Calculated properties

PBEsol gives tetragonal Fe$_{5}$B$_{3}$ in I4/mcm a 300 K current-weighted mean free path of conduction electrons of 3.0 nm and a conductivity spin polarization (σ$_{maj}$ − σ$_{min}$)/(σ$_{maj}$ + σ$_{min}$) of 22 %.